Calculated properties

TaW2MoSi8 (P2/m) | r²SCAN | crystallographic density Dx 8.799 g/cm3 | average nearest-neighbor distance 2.616 Å | cell parameter a 4.557 Å | length of lattice vector b 4.559 Å | unit-cell parameter c 7.896 Å | conventional-cell β 90.05 deg
CaSnGe2 (P4/mmm) | PET-OMAD-S (machine-learned potential) | cell volume per atom 21.6 Å3/atom